{"formula": "dissociation of adsorbed HCHO into adsorbed HCO and H on the Ru(0001) surface precovered with 1.9 MeCp ligands per nm²", "case": "surface cell area 1.59 nm²", "xc": "rev-vdW-DF2", "remark": "this method missed its lab check on clean surfaces' barriers; the clean surface's cell may differ in width", "ETS(covered) − ETS(clean), both relative to the gas phase [eV]": -0.03}
{"formula": "reaction Ir(EtCp)(cod)* + O* → Ir(cyclo[CCH2CH2CHCHCH2CH2CH])(EtCp)* + OH* on Ir(211) precovered with 7.7 O per nm²", "case": "1.82 nm² cell, cod: 1,5-cyclooctadiene", "xc": "optB88-vdW//rev-vdW-DF2", "remark": "the same calculation in rev-vdW-DF2 missed its lab check on clean surfaces' barriers; the clean surface was searched harder than the layer; it binds differently on the clean surface; the clean surface's cell may differ in width", "ETS(covered) − ETS(clean), both relative to the gas phase [eV]": 3.27}